Simulation summary

When Li8P2Se (Immm) is calculated with r2SCAN shifted to the HSE06 gap, the a-axis refractive index at 589 nm is 2.57, the refractive index at 589 nm for light polarized along b is 2.68 and the refractive index at 589 nm for light polarized along c is 2.62.

We ran r2SCAN shifted to the HSE06 gap on Li2UV2S6 (C2/m) and found that its refractive index at 589 nm for light polarized along b is 2.70, its principal refractive index at 589 nm (axis nearly normal to the ab plane) is 2.72 and its principal refractive index at 589 nm (6° from a) is 4.42.

We ran r2SCAN+rVV10 shifted to the HSE06 gap on CsK₂Cu₃As₂ (R-3m) and found that its n⊥c (λ = 589 nm) is 3.34 and its refractive index at 589 nm for light polarized along c is 2.89.

When Ag₉Si₂O₈(NO₃) (P1) is calculated with r2SCAN shifted to the HSE06 gap, the 589 nm refractive index for polarization 24° off the c-axis is 2.25, the n(589 nm) at 11° from the b axis is 2.29 and the principal refractive index at 589 nm (31° from a) is 2.36.